Q: What does B2GP-PLYP-D3(BJ)//ωB97X-D3(BJ) give for the gas-phase dissociation ZnMe(GeH3) → ZnMe + GeH3 (remark: not checked against measurements)?
A: The bond dissociation energy at 0 K is 2.91 eV.

Q: What does r2SCAN-D4//ωB97X-D3(BJ) give for the gas-phase dissociation SrCp → Sr + Cp (remark: not checked against measurements)?
A: The bond dissociation energy at 0 K is 3.20 eV.

Task: estimate the B2GP-PLYP-D3(BJ)//ωB97X-D3(BJ) result for the unimolecular gas-phase decomposition of FeBr(CO)₂ to FeBr(CO) + CO (remark: not checked against measurements; a ground state's spin is unsure; spin-contaminated).
Answer: bond dissociation energy at 0 K 0.49 eV

Task: estimate the B2GP-PLYP-D3(BJ)//ωB97X-D3(BJ) result for the gas-phase dissociation BF2(NH2) → BF(NH2) + F (remark: not checked against measurements).
Answer: bond dissociation energy at 0 K 7.25 eV

Task: estimate the PBE0-D3(BJ)//ωB97X-D3(BJ) result for the gas-phase dissociation AlCl(OiPr) → AlCl + OiPr (remark: not checked against measurements).
Answer: bond dissociation energy at 0 K 2.84 eV

Task: estimate the B2GP-PLYP-D3(BJ)//ωB97X-D3(BJ) result for the gas-phase dissociation ZrEt4 → ZrEt3 + C2H5 (remark: not checked against measurements).
Answer: bond dissociation energy at 0 K 2.98 eV

Q: What does ωB97M-V//ωB97X-D3(BJ) give for gas-phase RuO₂I fragmenting into RuO₂ and atomic iodine (remark: not checked against measurements; unsure, as CCSD(T) disagrees)?
A: The bond dissociation energy at 0 K is 1.88 eV.

Q: What does CCSD(T)//ωB97X-D3(BJ) give for gas-phase Mo(O)H fragmenting into MoH and atomic oxygen (remark: not checked against measurements; some of this molecule's thresholds have a large triples correction)?
A: The bond dissociation energy at 0 K is 5.98 eV.

Q: What does PBE0-D3(BJ)//ωB97X-D3(BJ) give for the gas-phase dissociation SiCl2(OEt) → SiCl2 + OEt (remark: not checked against measurements; a structure keeps a stray imaginary mode)?
A: The bond dissociation energy at 0 K is 2.99 eV.

Q: What does ωB97M-V//ωB97X-D3(BJ) give for the gas-phase dissociation AsH(NHMe)2 → As(NHMe)2 + H (remark: not checked against measurements)?
A: The bond dissociation energy at 0 K is 2.92 eV.

Q: What does PBE0-D3(BJ)//ωB97X-D3(BJ) give for the gas-phase dissociation NiF(acac) → NiF + acac (acac: acetylacetonato) (remark: not checked against measurements)?
A: The bond dissociation energy at 0 K is 4.35 eV.

Task: estimate the B2GP-PLYP-D3(BJ)//ωB97X-D3(BJ) result for the unimolecular gas-phase decomposition of HN₃ to N₂ + NH (parent molecule: hydrazoic acid) (remark: not checked against measurements).
Answer: bond dissociation energy at 0 K 0.68 eV

Task: estimate the PBE0-D3(BJ)//ωB97X-D3(BJ) result for the gas-phase dissociation GeMe2(iPr) → GeMe2 + iPr (remark: not checked against measurements; a structure keeps a stray imaginary mode).
Answer: bond dissociation energy at 0 K 1.78 eV

Q: What does B2GP-PLYP-D3(BJ)//ωB97X-D3(BJ) give for the gas-phase dissociation AlF(NH2)2 → AlF(NH2) + NH2 (remark: not checked against measurements)?
A: The bond dissociation energy at 0 K is 4.56 eV.

Task: estimate the ωB97M-V//ωB97X-D3(BJ) result for gas-phase SnI₄ fragmenting into SnI₃ and atomic iodine (remark: not checked against measurements).
Answer: bond dissociation energy at 0 K 2.20 eV

Q: What does PBE0-D3(BJ)//ωB97X-D3(BJ) give for the dissociation of gaseous C₂F₄ into two CF₂ fragments (parent molecule: tetrafluoroethylene) (remark: not checked against measurements)?
A: The bond dissociation energy at 0 K is 3.28 eV.